## Al4PSb2As [Pm]
PBEsol results
remark: doubtful
average high-frequency dielectric constant: 10.79
n_avg (long-wavelength limit, mean over directions): 3.284

## BaSrHf2S6 [No. 187]
RPBE results
remark: doubtful: the gap is so narrow that the bands may be crossed or inverted
theoretical bandgap energy: 0.08 eV

## La2AlLuO6 [No. 6]
PBE results
Al-site bond length averaged over the 7 nearest neighbours: 2.212 Å

## Bi2FeAlO6 [P4/mmm], at 12 GPa
PBE results
volume per atom: 10.5 Å³/atom

## Ti2NbCN2 [No. 38], -1% biaxial strain in the (100) plane
r2SCAN results
density of states within about 0.4 eV of the Fermi energy: 0.361 states/eV per atom
energy difference ΔE with respect to the unstrained lattice: 5.042 meV atom⁻¹
average in-plane normal stress (+ tensile, − compressive): -7.733 GPa

## YTaBr7F [P1]
SevenNet-l3i5+D3(BJ) (machine-learned potential) results
formation energy from the elements: -1.71 eV/atom

## ordered AlAs0.5Sb0.5 [No. 156]
r²SCAN+D3(BJ)-ATM results
elastic modulus C13: 33.57 GPa
elastic modulus C33: 133.7 GPa
elastic modulus C44: 33.12 GPa
ν_VRH: 0.259
theoretical Vickers hardness (H_v, empirical model): 5.691 GPa
polycrystalline longitudinal sound velocity: 5.355 km/s

## InAlPSb [No. 25], +2.4% uniaxial strain along [001]
PET-OMat-S (machine-learned potential) results
lowest zone-center optical phonon frequency (negative if imaginary): 65.69 cm⁻¹

## In4Te2SeS, atomically thin sheet, -1.5% uniaxial strain along a shortest lattice vector
PBE results
remark: doubtful
E_vac − E_VBM: 5.19 eV

## titanium dioxide (TiO2) [No. 137], on the lattice of ZrO2
HSE06 results
theoretical minimum direct band gap: 3.445 eV
experiment: unstrained TiO2 (anatase, I41/amd): smallest direct gap 3.5 eV

## Pb6SSe5 [No. 10]
r2SCAN results
theoretical minimum direct band gap: 0.706 eV

## AuIn4 [No. 68], -1% biaxial strain in the (010) plane
SCAN results
density of states within about 0.2 eV of the Fermi energy: 0.376 states/eV per atom

## Ag2In2SSe3 [No. 5], -0.75% uniaxial strain along [100]
PBE results
remark: doubtful: the gap is so narrow that the bands may be crossed or inverted
theoretical bandgap energy: 0.12 eV

## MgGeN2 [R3m], -0.75% biaxial strain in the (0001) plane
MACE-MPA-0 (machine-learned potential) results
volume per atom: 12.4 Å³/atom

## BaSrTiSnO6 [No. 216]
PBEsol results
bulk elastic modulus: 167 GPa

## LiIn [No. 166]
PBE+D3 results
density of states within about 0.2 eV of the Fermi energy: 0.449 states/eV per atom

## B2 AlCo
PBE results
volume per atom: 11.6 Å³/atom

## ordered Na0.25Li1.75O [No. 8], +1% biaxial strain in the (010) plane
PBEsol results
energy difference ΔE with respect to the unstrained lattice: 0.624 meV atom⁻¹
average in-plane normal stress (+ tensile, − compressive): 1.309 GPa

## AlB3N3P [No. 8], +1% biaxial strain in the (001) plane
PBEsol results
energy difference ΔE with respect to the unstrained lattice: 2.144 meV atom⁻¹
average in-plane normal stress (+ tensile, − compressive): 3.626 GPa

## Hf2ZrTiO8 [No. 121], +3% biaxial strain in the (001) plane
r²SCAN0 results
theoretical minimum direct band gap: 5.934 eV

## PZT 50/50 (Pb2ZrTiO6) [No. 38], +2% uniaxial strain along [100]
vdW-DF-C09 results
theoretical bandgap energy: 2.18 eV

## rock salt vanadium carbide [No. 225]
r2SCAN results
a-axis length: 4.148 Å
mass density: 5.857 g/cm^3
average nearest-neighbor distance ⟨d_NN⟩: 2.074 Å
experiment: a = 4.17 Å (B1), density 5.77 g/cm³ (specific gravity)

## InGa2As3 [No. 44], +1.5% uniaxial strain along [001]
PBE results
volume per atom: 25.7 Å³/atom

## chromium(II) bromide (CrBr2) [No. 2]
rev-vdW-DF2 results
a-axis length: 3.584 Å
cell parameter along the b axis: 3.937 Å
unit-cell edge length c: 6.213 Å
mass density: 4.485 g/cm^3
average nearest-neighbor distance ⟨d_NN⟩: 2.520 Å
experiment: CrBr2 (monoclinic, C2/m): density 4.36 g/cm³